Calculated properties

Formula & Symmetry & Case & Method & Result & lab value \\
\hline
IrRhAl$_{6}$ & P-6m2 & on the lattice of IrRhCu6 & r2SCAN & electronic DOS in a window of about ±0.2 eV centered on the Fermi energy 0.229 states/eV per atom & - \\
ZrZnP & P-62m & +2.4% uniaxial strain along [0001], other dimensions held & PBEsol & electronic DOS in a window of about ±0.2 eV centered on the Fermi energy 0.557 states/eV per atom; strain energy 5.615 meV per atom; uniaxial stress (+ tensile, − compressive) 4.359 GPa & - \\
Si4C3Ge & Pmm2 & at 8 GPa & rev-vdW-DF2 & electronic DOS in a window of about ±0.2 eV centered on the Fermi energy 0.143 states/eV per atom & - \\
orthorhombic chromium arsenide & - & -2.4% biaxial strain in the (100) plane & PBE & electronic DOS in a window of about ±0.2 eV centered on the Fermi energy 0.535 states/eV per atom; spin polarisation in the vicinity of the Fermi level -10.37 %; largest local magnetic moment (spin contribution) 2.260 Bohr magnetons & unstrained CrAs (MnP type, Pnma): ordered moment 1.7 μB (for Cr, double-helical magnetic order) \\